## Al5As2Sb3 (Cm)
HSEsol results
theoretical widest gap near the Fermi level: 1.307 eV
theoretical gap between filled and empty levels: 1.307 eV

## La₂BiS (R3̄m)
r2SCAN+SOC results
density of states within about 0.4 eV of the Fermi level: 0.454 states/eV per atom

## LaPtGe2 (Cmcm)
BEEF-vdW results
density of states within about 0.4 eV of the Fermi level: 0.408 states/eV per atom

## WNi₃Zn₂ (P4/mmm)
MS0 results
density of states within about 0.2 eV of the Fermi level: 0.567 states/eV per atom

## ScCo₂(101̄0) slab (P6₃/mmc), 4.1 Å film
SevenNet-l3i5 (machine-learned potential) results
surface energy: 1.65 J/m²

## Sn5Ge5Si2 (P3m1), Pb substituting for Ge (site 1 of 5), 1 in 15
LDA results
substitution energy: 0.48 eV

## ZrZnGa₂ (P4/mmm), neutral Zn monovacancy, 32-atom cell
r2SCAN results
mean outward shift of the defect site's first shell of neighbours: -0.038 Å
largest shift of a host atom: 0.065 Å

## Ba₂SrCaBi₂ (P4̄m2)
r2SCAN+rVV10 results
density of states within about 0.4 eV of the Fermi level: 1.089 states/eV per atom
energy of mixing from BaCaBi and BaSrBi in the P4/nmm structure: 8.299 meV/atom

## Ga3Al2PAs4 (P1), neutral Al-on-As antisite (site 4 of 4), 30-atom cell, from the pure elements
HSE06 results
remark: doubtful: it includes the strain energy of another functional's geometry
defect formation energy: 3.45 eV

## GeSe₂ (Fdd2), substitutional Rh impurity at the Ge site (site 2 of 2), 1 in 12
LDA results
net spin moment of the cell: 0.999 μB
largest spin moment on one atom: 0.365 μB

## CdHg₄S₅(010) slab (Cm), 8.3 Å film
HSEsol results
electron affinity: 4.55 eV

## In₃AlN₄ (Pm), neutral Al monovacancy (site 1 of 2), 32-atom cell, from the pure elements
LDA results
remark: doubtful: it includes the strain energy of another functional's geometry
defect formation energy: 9.31 eV

## Ga₂PBi(110) slab (I4̄2d), 6.2 Å film
HSE06 results
theoretical smallest direct gap: 0.738 eV

## BaRhIrSn₂ (P4/nmm), neutral Ir antisite on the Rh site, 30-atom cell, from the pure elements
optB88-vdW results
remark: doubtful: it includes the strain energy of another functional's geometry
defect formation energy: 0.47 eV

## mitrofanovite Pt₃Te₄, substitutional Rh impurity at the Pt site (next to 3 Pt and 3 Te), 8.33% Rh
r2SCAN results
lattice constant a: 4.008 Å
lattice constant c: 36.82 Å
mean distance from the doped site to its 6 nearest neighbours: 2.656 Å
change in volume per atom: -0.261 %

## MgZrPdZn(110) slab (F4̄3m), 9.2 Å film
HSE06 results
remark: doubtful: it includes the strain energy of another functional's geometry
surface energy: 1.49 J/m²